[WC] orthorhombic sodium palladium oxide Na2Pd3O4 (Immm), V_O^{0}, 36-atom supercell: calculated energy separation between the highest filled and lowest empty states = 0.196 eV
[B3LYP] cubic Co4B6O13 (I-43m), Bi_Co, 1 of 8 replaced (remark: not the ground state; doubtful: the run may have ended in a false, metastable or unconverged electronic or spin state): calculated energy separation between the highest filled and lowest empty states = 0.000 eV
[DFT (LDA)] monoclinic magnesium lead tin selenide MgPbSn4Se6 (P2/m) (remark: doubtful: the k-points may have missed a band edge, or a crossing of bands): calculated energy separation between the highest filled and lowest empty states = 0.035 eV
[DFT-HSE06] monoclinic cesium gold cadmium telluride CsAuCdTe2 (C2/m), I_Te, 1 of 12 replaced: calculated energy separation between the highest filled and lowest empty states = 0.000 eV
[r2SCAN+rVV10] trigonal In2Ga4P5As (P3m1), Pb_Ga (site 2 of 4), 1 of 16 replaced (remark: doubtful: the moment doesn't fit the electron count, so bands are partly filled on this k-mesh): calculated energy separation between the highest filled and lowest empty states = 0.000 eV
[rev-vdW-DF2] trigonal Si8Ge5Sn3 (P3m1), Ga_Si (site 5 of 8), 1 of 24 replaced: calculated energy separation between the highest filled and lowest empty states = 0.000 eV
[DFT-PBEsol] rhombohedral SnSi4C5 (R3m), P_Si (site 1 of 4), 25% P doping: calculated energy separation between the highest filled and lowest empty states = 0.000 eV
[GAM] tetragonal CdHgSeTe (P-4m2): calculated energy separation between the highest filled and lowest empty states = 0.000 eV